Computed values

* gas-phase AlHF₂ + SiH₄ ligand-exchange product complex before dissociation into AlH₂F and SiH₃F, total electron spin 0: ωB97X-D3(BJ) ΔS with respect to the free reactants at 298 K and 1 bar -130.4 J/(mol K), net Hirshfeld charge on the first reactant moiety -0.12 e